formula	symmetry	case	method	remark	result
WSi2	I4/mmm	C11b structure, in tension along [101], other stresses relaxed	DFT (PBEsol)	not checked against measurements; in r2SCAN an instability sets in before the peak	engineering tensile strain at peak stress 15 %
reaction cyclo[CH(SiCl2)CHCHCHCH]* → (Cp)* + SiCl2* on Si-terminated ZrSi2(021) (axes c < a < b)	-	-	rev-vdW-DF2	this method missed its lab check	barrier height from the adsorbed reactant to the transition state 0.52 eV
Si₀.₅Ge₀.₅(100)-(2×1), with one H on each dimer atom	-	etch step (*Ge)(*GeH)(*Si)SiH + H2O(g) + H2O(g) → (*Ge)(*GeH)(*Si)Si(OH) + H2(g) + H2O(g) (H2O replacing H, with a second H2O as the proton's relay), four-coordinate silicon site, initial bond distances 1.49 Å to hydrogen, 2.36 Å to silicon, 2.40 and 2.45 Å to germanium, 1.22 nm² cell	r2SCAN+rVV10	this method missed its lab check on barriers; one random arrangement of the alloy	activation barrier relative to the adsorbed state 1.10 eV; transition-state energy relative to the separated reactants 0.43 eV; reverse barrier from the adsorbed products 1.52 eV; overall barrier height with desorption, max(E_j − E_i) for state j after state i 1.10 eV
gaseous SiH3Br	-	name: bromosilane	ωB97M-V//ωB97X-D3(BJ)	-	Br(4p) character of the hole left by vertical ionisation 85 %; H(1s) character of the hole left by vertical ionisation 13 %; √⟨r²⟩ of the orbital emptied upon vertical ionization 1.6 Å